{"formula": "MFM capacitor at V = 0 (film: Pca21 Hf0.5Zr0.5O2 (001), both electrodes: W (110))", "case": "8 cation planes thick, ordered alloy, bcc W strained to fit the film, abrupt single-domain model, polarization counted from cubic fluorite, with 1/6 O removed for each outermost cation at its top interface, polarized toward the top interface, planes counted from the interface that the polarization points away from", "xc": "r²SCAN+rVV10", "remark": "not checked against measurements", "avg. cation Bader charge, cation plane no. 1 [e]": 2.45, "avg. cation Bader charge, cation plane no. 2 [e]": 2.67, "avg. cation Bader charge, cation plane no. 3 [e]": 2.67, "avg. cation Bader charge, cation plane no. 4 [e]": 2.67, "avg. cation Bader charge, cation plane no. 5 [e]": 2.67, "avg. cation Bader charge, cation plane no. 6 [e]": 2.67}
{"formula": "vacuum-separated Hf0.5Zr0.5O2 (110) slab containing 12 cation planes and constructed from the non-centrosymmetric orthorhombic structure (space group Pca2_1)", "case": "clean slab, c as the polar axis, Hf layers alternating with Zr layers", "xc": "r²SCAN+rVV10", "remark": "not checked against measurements; the k-mesh can miss a band edge", "depth of the bulk conduction band minimum below the mean vacuum level of the two faces [eV]": 1.58}